* Ta2LaSrO3N3 (P1): HSE06 calculated minimum direct band gap 2.00 eV, calculated E_g (with SOC) 1.94 eV
* TiSn7O16 (R-3): r2SCANh calculated band gap 3.1 eV
* Rh7Te10 (P-1), (10-1) surface: RPBE OH adsorption energy (RPBE) 0.96 eV, OOH adsorption energy (RPBE) 4.09 eV, difference in adsorption energies ΔΔE_ads(OH − OOH) at the RPBE level -3.133 eV
* Ta5Rh (Cmmm), (001) surface: r2SCAN (remark: on the Ta7Rh4 side of (001), with the saddle 0.88 eV below the gas) H2O dissociation barrier starting from the gas-phase molecule at the r2SCAN level 0.00 eV
* TaAlSrO5 (C2/c): G0W0 with the Bethe-Salpeter equation (from r2SCAN) (remark: estimated for the indirect exciton, with the direct one at 5.26 eV) calculated optical gap E_opt from G_0W_0 plus the Bethe-Salpeter equation 5.12 eV
* MoCa3O6 (P2_1/c): r2SCAN magnetic moment per atom 0.0 μB/atom
* Au2Sc (I4/mmm): r2SCAN+rVV10 K_0 140 GPa
* GaSc3N4 (Pm-3m): r2SCAN+rVV10 theoretical density 4.95 g/cm³, decomposition energy ΔE_d (compound minus competing phases) 178 meV per atom, energy of cohesion 6.05 eV per atom, DOS at the Fermi level 0.00 per eV per atom